First-principles data

formula	system	method	remark	result
tetragonal (P42/nmc) phase of Hf$_{0.5}$Zr$_{0.5}$O$_{2}$ doped with Ba on 3.12% of cation sites, with 1.56% of the O sites vacant for charge compensation	clamped to the polar phase's (001) plane at -2% biaxial strain, in its own lowest orientation, one quasi-random Zr16Hf15BaO63 cell	r2SCAN+rVV10	the tetragonal cell is distorted, and is tetragonal only on average	mean Bader charge of Ba 1.54 e; mean Bader charge of Hf 2.72 e; mean Bader charge of Zr 2.69 e; mean Bader charge of O -1.36 e
H$_{2}$O-based thermal ALD of ruthenium from [Ru(acac)2(CO)$_{2}$] on Ru(10$\bar{1}$5)	doses: 10 Pa for 2 s then 100 Pa for 10 s, with 5 s purges, acac: acetylacetonate	a mean-field microkinetic model on r2SCAN+rVV10//rev-vdW-DF2 (worse than guessing on published processes)	this model missed its lab check; every site acts as a step edge in the model; the precursor already loosens a ligand as it lands; the model has no sink for the precursor's carbon, so any that stays limits growth; no growth of Ru; that may be false, as this functional puts deposition too far uphill; not yet steady	net Ru growth per cycle (100 °C) 0.052 atoms/nm²